First-principles data

MgCd$_{3}$HgTe$_{5}$ (space group Imm2), (100) surface, 4.7-Å-thick slab by DFT (PBE) => mean distance to the nearest neighbour 2.776 Å, distance between the film's outermost nuclei 2.951 Å, shortest distance between two atoms 2.742 Å
TiPdAlAs (space group Pmn21), (100) surface, 3.6 Å film by DFT (PBE) => mean distance to the nearest neighbour 2.436 Å, distance between the film's outermost nuclei 1.940 Å, shortest distance between two atoms 2.429 Å
TaNbRu$_{2}$ (space group P4/mmm), (110) surface, 8.5-Å-thick slab by DFT (PBEsol) => mean distance to the nearest neighbour 2.628 Å, distance between the film's outermost nuclei 6.664 Å, shortest distance between two atoms 2.552 Å
CrCl3 (space group P3212), sheet, 2 layers by rev-vdW-DF2 => mean distance to the nearest neighbour 2.342 Å, height between the outermost atoms 8.859 Å, mean spacing of the layers 6.190 Å
CdHgS$_{2}$ (space group P3m1), (11$\bar{2}$0) surface, 6.2-Å-thick slab by DFT (PBEsol) => mean distance to the nearest neighbour 2.461 Å, distance between the film's outermost nuclei 4.408 Å, shortest distance between two atoms 2.418 Å
Ni3S2, (10-11) film, about 8 Å thick, with V for the outermost Ni by DFT (PBE) => mean distance to the nearest neighbour 2.241 Å, height between the outermost atoms 6.585 Å, distance from a replaced site to the nearest atom of the rest of the film 2.288 Å
chromium(III) oxychloride (CrOCl) (space group Pmmn), freestanding sheet, layer count 1 by r2SCAN+rVV10 => mean distance to the nearest neighbour 2.089 Å, height between the outermost atoms 5.066 Å, lattice constant a 3.180 Å, lattice constant b 3.850 Å
InAlO$_{3}$ (space group P6$_{3}$/mmc), (10$\bar{1}$0) surface, 11.3-Å-thick slab by DFT (PBEsol) => mean distance to the nearest neighbour 1.912 Å, distance between the film's outermost nuclei 10.53 Å, shortest distance between two atoms 1.751 Å
cobalt distannide (CoSn$_{2}$) (space group I4/mcm), (101) surface, 8.3-Å-thick slab by DFT (PBE) => mean distance to the nearest neighbour 2.616 Å, distance between the film's outermost nuclei 6.906 Å, shortest distance between two atoms 2.556 Å
Ti4CdAlC2 (space group P-6m2), (11-20) surface, 4.6 Å film by DFT (PBEsol) => mean distance to the nearest neighbour 2.219 Å, distance between the film's outermost nuclei 2.933 Å, shortest distance between two atoms 1.982 Å
Pd$_{2}$Ni$_{3}$ (space group Immm), (001) surface, 20.3-Å-thick slab by DFT (PBE) => mean distance to the nearest neighbour 2.500 Å, distance between the film's outermost nuclei 18.67 Å, shortest distance between two atoms 2.414 Å
Al$_{4}$BSb$_{5}$ (space group Imm2), (100) surface, 8.4-Å-thick slab by DFT (PBEsol) => mean distance to the nearest neighbour 2.502 Å, distance between the film's outermost nuclei 7.232 Å, shortest distance between two atoms 2.250 Å
In$_{2}$Ga$_{3}$PAs$_{4}$ (space group I$\bar{4}$m2), (100) surface, 4.1-Å-thick slab by DFT (PBEsol) => mean distance to the nearest neighbour 2.430 Å, distance between the film's outermost nuclei 3.032 Å, shortest distance between two atoms 2.396 Å
Au$_{2}$AgSn (space group P$\bar{6}$m2), (11$\bar{2}$0) surface, 6.3-Å-thick slab by DFT (PBEsol) => mean distance to the nearest neighbour 2.738 Å, distance between the film's outermost nuclei 4.431 Å, shortest distance between two atoms 2.710 Å
SrAg2, (110) film, about 8 Å thick, with Zn for the outermost Ag by DFT (PBE) => mean distance to the nearest neighbour 2.922 Å, height between the outermost atoms 7.329 Å, distance from a replaced site to the nearest atom of the rest of the film 2.710 Å
Sn$_{2}$Ge$_{3}$SeTe$_{4}$ (space group Cm), (010) surface, 6.3-Å-thick slab by DFT (PBEsol) => mean distance to the nearest neighbour 2.707 Å